Formula & System & Method & Remark & Workfunction [eV] \\
\hline
chromium ditelluride & two-dimensional (2D) nanosheet & DFT-HSE06 & not the ground state; doubtful: this k-mesh is coarse for a metal & 5.80 \\
NbWTe4 & sheet, +3% uniaxial strain in its plane, at right angles to a shortest lattice vector, other dimensions held & DFT-PBEsol & - & 5.03 \\
MgGeSe3 & sheet, on the lattice of CdGeSe3 & PBEsol+D3(BJ) & doubtful & 6.69 \\
SnCuO₂ & two-dimensional (2D) nanosheet, biaxially strained in plane by -1.5% & DFT-PBE & doubtful & 4.86 \\
zirconium diselenide & two-dimensional (2D) nanosheet, using the TiSe₂ cell parameters & DFT-r2SCAN & doubtful & 5.32 \\
ReSSe & two-dimensional (2D) nanosheet, using the VSSe cell parameters & DFT-PBE & - & 4.58 \\
SnMoS₄ & two-dimensional (2D) nanosheet, using the VSnS₄ cell parameters & HSE03 & doubtful: this k-mesh is coarse for a metal & 5.91 \\
vanadium disulfide & two-dimensional (2D) nanosheet, biaxially strained in plane by +2.4% & DFT-PBEsol & doubtful: the cells may be in different spin or electronic states, so their differences needn't come from the stated change & 5.58 \\
ZrSeTe & two-dimensional (2D) nanosheet, uniaxial strain of +1% in the sheet plane, transverse to the shortest primitive vector & WC & doubtful & 4.89 \\
HfSn₂Te₄Se₂ & two-dimensional (2D) nanosheet & DFT-r2SCAN & - & 5.43 \\
SnZrTe₄ & two-dimensional (2D) nanosheet, biaxially strained in plane by -2% & DFT-PBE & - & 5.13 \\
titanium trichloride & two-dimensional (2D) nanosheet & DFT-PBE & - & 5.18 \\
HfSrSe₆ & two-dimensional (2D) nanosheet & DFT-PBEsol & doubtful & 5.59 \\
Hf4SSeTe6 & sheet & PBE+D3(BJ) & - & 4.73 \\
TaMoSe4 & sheet, on the lattice of TaMoS4 & RPBE & - & 5.36 \\
WMoO6 & sheet, -1.2% biaxial strain in its plane & DFT-PBE & doubtful & 7.87 \\
NbRuTe₄ & two-dimensional (2D) nanosheet, using the TaNbTe₄ cell parameters & DFT-PBEsol & - & 4.37 \\
ordered MoSe₀.₅Te₁.₅ & two-dimensional (2D) nanosheet & optB86b-vdW & doubtful & 4.59 \\
cadmium oxide & two-dimensional (2D) nanosheet & PBE+D3(BJ) & doubtful & 4.61 \\
iron(II) bromide & two-dimensional (2D) nanosheet, biaxially strained in plane by +2% & DFT-HSE06 & doubtful: this k-mesh is coarse for a metal & 5.38 \\
VWTe4 & sheet, on the lattice of TaWTe4 & r²SCAN+rVV10 & - & 5.08 \\
Co2AsI & sheet & DFT (LDA) & doubtful & 4.62 \\
VMn₂SbTe₅ & two-dimensional (2D) nanosheet, biaxially strained in plane by +2% & DFT-PBEsol & doubtful & 4.94 \\
ZrSnSe4 & sheet & DFT-PBEsol & - & 5.84 \\
MnMgSSe & sheet, on the lattice of MnFeSSe & DFT-r2SCAN & doubtful & 4.94 \\
iron(II) selenide & two-dimensional (2D) nanosheet, biaxially strained in plane by -1% & DFT-PBEsol & doubtful & 4.34 \\
Hf2TaS2Se4 & sheet & DFT-r2SCAN & - & 5.05 \\
NbSe2 & sheet, +2.4% uniaxial strain in its plane, at right angles to a shortest lattice vector, other dimensions held & revPBE & - & 5.49 \\
Sb₂TaNbS₈ & two-dimensional (2D) nanosheet, biaxially strained in plane by +1% & DFT-PBE & - & 5.57 \\
ReMo₂S₅Se & two-dimensional (2D) nanosheet, -2% uniaxial strain along the shortest lattice vector & DFT-PBEsol & doubtful & 4.43 \\
ordered W₀.₅Mo₀.₅Te₂ & two-dimensional (2D) nanosheet, biaxially strained in plane by +2% & DFT-PBE & - & 4.53 \\
zirconium ditelluride & two-dimensional (2D) nanosheet, biaxially strained in plane by +1.5% & rSCAN & - & 5.00 \\